crystal & space group & system & theory & remark & result \\
\hline
(101)-oriented Pd5Ni2 surface & #139 & top layer Pd, then Ni & r2SCAN & - & moment within spheres of topmost atoms (Pd) 0.32 μB; moment within spheres of topmost atoms (Ni) 1.10 μB \\
Sc2Co3Ir & R-3m & (01-12) surface, ending in half a plane of Co over Sc & r2SCAN & - & moment within spheres of topmost atoms (Co) 1.84 μB \\
(010)-oriented RuMgO4 surface & #13 & top layer 4 O, then 2 Ru & r2SCAN & - & moment within spheres of topmost atoms (Ru) 0.51 μB \\
(01-1)-oriented NiCuF5 surface & #2 & top layer F, then F and CuNiF & r2SCAN & - & moment within spheres of topmost atoms (Ni) 1.73 μB; moment within spheres of topmost atoms (Cu) 0.05 μB \\
(31-2)-oriented NiMg4O5 surface & #12 & top layer NiMg4O5, then NiMg4O5 & r²SCAN+U & - & moment within spheres of topmost atoms (Ni) 1.67 μB \\
(001)-oriented Mo2Gd2C3 surface & #12 & top layer Mo, then C & r2SCAN & - & moment within spheres of topmost atoms (Gd) 7.00 μB \\
(20-1)-oriented Sr2CuP2O8 surface & #12 & top layer Sr, then O & r2SCAN & - & moment within spheres of topmost atoms (Cu) 0.69 μB \\
(12-1)-oriented MnMgBaF7 surface & #14 & top layer half a layer of F, then half a layer of F and F & r²SCAN+U & - & moment within spheres of topmost atoms (Mn) 3.18 μB \\
Gd2BiO2 & I4/mmm & (103) surface, ending in O over Gd2Bi & r2SCAN & - & moment within spheres of topmost atoms (Gd) 6.83 μB \\
(0001)-oriented CuEuAs surface & #194 & top layer half a layer of Eu, then CuAs & r2SCAN & - & moment within spheres of topmost atoms (Eu) 6.90 μB \\
(110)-oriented Heusler MnNi2Ge surface & - & top layer MnNi2Ge, then MnNi2Ge & r2SCAN & - & moment within spheres of topmost atoms (Ni) 0.39 μB; moment within spheres of topmost atoms (Mn) 4.06 μB \\
(101)-oriented Mn2HoGe2 surface & #139 & top layer Ge, then Mn & r2SCAN & 4f moments left out & moment within spheres of topmost atoms (Mn) 3.95 μB \\